{"compound": "HfCu2BaSe4", "space_group": "I222", "method": "PBEsol", "lowest Γ-point phonon frequency excluding acoustic modes (imaginary reported as negative) [cm-1]": -33.63}
{"compound": "Ru6NbTi5", "space_group": "Immm", "method": "PBEsol", "lowest Γ-point phonon frequency excluding acoustic modes (imaginary reported as negative) [cm-1]": 144.7}